Task: estimate the BEEF-vdW result for AsCu$_4$ (I4/m, No. 87).
Answer: mean density of states in a window of roughly ±0.2 eV centred on E$_F$ 0.290 states/eV per atom

Task: estimate the PBEsol result for a barium dopant on an yttrium site in orthorhombic LaO$_3$Y (with 12.5% barium).
Answer: theoretical largest gap near E$_F$ 4.106 eV and theoretical E$_{gap}$ (HOMO-LUMO) 0.000 eV

Q: What does optPBE-vdW give for Pb$_2$RhSc$_3$Y$_3$ (P-62m, No. 189) (remark: doubtful: the average over energy may be far from the value at the Fermi level itself, and can even change the other way)?
A: The mean density of states in a window of roughly ±0.4 eV centred on E$_F$ is 1.188 states/eV per atom.

Task: estimate the r²SCAN+rVV10 result for K$_4$O$_4$Sn (P-1, No. 2).
Answer: theoretical largest gap near E$_F$ 2.937 eV and theoretical E$_{gap}$ (HOMO-LUMO) 2.937 eV

Q: What does LDA give for a (110) slab of AlTi$_2$Zn (P4/mmm, No. 123) (3.9 Å slab) (remark: doubtful: it includes the strain energy of another functional's geometry)?
A: The surface energy σ is 2.1 J m-2.

Task: estimate the HSE03 result for ordered Ba$_{0.5}$Sr$_{0.5}$LaCo$_2$O$_5$ (I4/mmm, No. 139).
Answer: theoretical energy gap 0.0 eV

Task: estimate the HSE06 result for a (100) slab of MoTa$_4$ (I4/m, No. 87) (18.2 Å slab).
Answer: mean density of states in a window of roughly ±0.2 eV centred on E$_F$ 0.769 states/eV per atom

Task: estimate the rMS-RPBEl result for C$_2$Ta$_3$Zn (P6$_3$/mmc, No. 194).
Answer: mean density of states in a window of roughly ±0.4 eV centred on E$_F$ 0.382 states/eV per atom